DFT results

* an O vacancy with added 2 F near the interface of amorphous SiO2 on monolayer MoS2, 1.8 Å into the amorphous SiO2 from interface 1: r2SCAN+rVV10 (remark: one site in one model; not checked against measurements) binding energy (positive if bound) relative to 2 separate atoms of interstitial F 6.9 Å into the amorphous SiO2 (Fermi level at mid-gap of monolayer MoS2) 6.60 eV, binding energy (positive if bound) relative to 2 separate atoms of interstitial F 6.9 Å into the amorphous SiO2 (Fermi level at the CBM of monolayer MoS2) 4.87 eV